Computed values

Na2NbSe3 (P-31m) | r2SCAN+rVV10 | mass per unit volume: 4.60 g/cm³ | decomposition energy ΔEd (compound minus competing phases): 73 meV atom⁻¹ | atomization energy per atom: 3.96 eV atom⁻¹ | density of states at the Fermi level: 0.12 per eV per atom
monoclinic SrFe4Si2P2 (C2/m, No. 12) | r2SCAN meta-GGA | calculated band gap: 0.0 eV
InAlSnO4 (Pnma) | r2SCAN+rVV10 | V/N: 13 A^3/atom
cubic FeBe2(331) slab (Fd-3m, No. 227) | r2SCAN meta-GGA | E_surf: 3.0 J m-2
Sm2NiGeRu2O12 (P312) | r2SCAN+rVV10 | rigidity modulus: 70 GPa | Young's modulus: 185 GPa
monoclinic LiSm2YTe5 (P2/c, No. 13) | r2SCAN meta-GGA | V/N: 34 A^3/atom
YAl3Se6 (P21/c) | r2SCAN+rVV10 | V/N: 25 A^3/atom
hexagonal Re6MnB3 (P6_3mc, No. 186) | DFT (PBEsol) | bulk modulus B0: 359 GPa
tetragonal RuIrSn6 (I4_122, No. 98) | r2SCAN meta-GGA | mass per unit volume: 9.51 g/cm³ | decomposition energy ΔEd (compound minus competing phases): 71 meV atom⁻¹ | atomization energy per atom: 4.24 eV atom⁻¹ | density of states at the Fermi level: 0.42 per eV per atom
Y4MnFe3O12 (Pc) | HSE06 hybrid DFT | calculated band gap: 2.6 eV
V3Mn3RuGa (R-3m) | r2SCAN meta-GGA | bulk modulus B0: 120 GPa
Sc3TiN4 (Cmmm) | r2SCAN meta-GGA | rigidity modulus: 183 GPa | Young's modulus: 436 GPa
monoclinic NaVO(AsO4) (P2_1/c, No. 14) | r2SCAN+U | maximum atomic magnetic moment μ_max: 0.73 μ_B | saturation magnetization: 0.00 T | ferromagnetic stabilization energy relative to the lowest competing magnetic order: -2 meV per magnetic atom
hexagonal MgTaN2 (P6_3/mmc, No. 194) | r2SCAN meta-GGA (remark: the magnetic order is undecided) | maximum atomic magnetic moment μ_max: 0.25 μ_B | saturation magnetization: 0.20 T | magnitude of the spin polarisation of the Fermi-level density of states: 61 % | ferromagnetic stabilization energy relative to the lowest competing magnetic order: 0.0 meV per magnetic atom
tetragonal YMn2B2(116) slab (I4/mmm, No. 139) | r2SCAN meta-GGA | E_surf: 2.1 J m-2
trigonal Li7CdMn6S7Br7 (P3, No. 143) | r2SCAN+U+rVV10 | rigidity modulus: 12 GPa | Young's modulus: 32 GPa
orthorhombic Ni3Pt4 (Immm, No. 71) | r2SCAN meta-GGA | total magnetic moment per atom: 0.6 μB/atom
tetragonal Co4Pd(100) slab (I4/m, No. 87) | r2SCAN+rVV10 | E_vac − EF: 4.5 eV
orthorhombic Y3RuSb6 (Pmmn, No. 59) | r2SCAN+rVV10 | total magnetic moment per atom: 0.0 μB/atom
orthorhombic BaCO3(001) slab (Cmcm, No. 63) | r2SCAN meta-GGA | ionization potential (IP): 5.0 eV
Zn2MoTc2N6 (Cm) | r2SCAN meta-GGA | V/N: 11 A^3/atom
Hf2Mn3Si (R-3m) | r2SCAN meta-GGA | mass per unit volume: 10.09 g/cm³ | decomposition energy ΔEd (compound minus competing phases): 60 meV atom⁻¹ | atomization energy per atom: 4.91 eV atom⁻¹ | density of states at the Fermi level: 0.67 per eV per atom
Ti3MoN5 (P2/m) | r2SCAN meta-GGA | V/N: 10 A^3/atom
rhombohedral Al2Sn3N4 (R3m, No. 160) | r2SCAN+rVV10 | ΔHf: -0.7 eV atom⁻¹
rhombohedral MgCrP (R-3m, No. 166) | r2SCAN meta-GGA | maximum atomic magnetic moment μ_max: 3.53 μ_B | saturation magnetization: 0.00 T | ferromagnetic stabilization energy relative to the lowest competing magnetic order: -347 meV per magnetic atom
orthorhombic CrNiC (Pmm2, No. 25) | r2SCAN meta-GGA | V/N: 9 A^3/atom
D019 Fe3Ga | r2SCAN meta-GGA | magnetization μ_0M (r2SCAN): 1.78 T | self-consistent r2SCAN anisotropy field: -0.8 T | theoretical maximum BH product from self-consistent r2SCAN calculations: 0 kJ/m³ | magnetic hardness parameter κ (self-consistent r2SCAN): 0.00
Sr3YScAs4 (P21/m) | r2SCAN meta-GGA | total magnetic moment per atom: 0.0 μB/atom
tetragonal NiTiTe4 (P4/nbm, No. 125) | r2SCAN+rVV10 | ΔHf: -0.3 eV atom⁻¹
monoclinic RuNbO5 (P2_1/c, No. 14) | r2SCAN+rVV10 | maximum atomic magnetic moment μ_max: 1.04 μ_B | saturation magnetization: 0.00 T
monoclinic CuHfF2 (P2/c, No. 13) | r2SCAN meta-GGA | mass per unit volume: 8.93 g/cm³ | decomposition energy ΔEd (compound minus competing phases): 91 meV atom⁻¹ | atomization energy per atom: 5.53 eV atom⁻¹ | density of states at the Fermi level: 0.14 per eV per atom
tetragonal Co19NiAl15 (I4, No. 79), double counting: fixed, bands: pbesol, kelvin: 600 | PBEsol+DMFT at 600 K with a fixed double counting | magnetic-ion character at the poorer band edge in DMFT, set to 0 if gapless or if a wide band determines the gap: 0.00 %